DFT results

Q: What does DFT (PBEsol) give for the band of the Si-O stretch of OH bonded to Hf and Si (one mode per cell) at the reacting site after the step O-Hf(OMe)3* + H2O → O-Hf(OH)(OMe)2* + MeOH (earlier: Hf(OMe)4 monomer binds at O-H and loses OMe as MeOH) on α-cristobalite SiO2(101) with a single-silanol density of 4.9 nm⁻² (slab model with a cell area of 1.6 nm²) (remark: such values missed their lab check in r2SCAN+rVV10; the product may have lower forms)?
A: The harmonic wavenumber is 832 cm-1.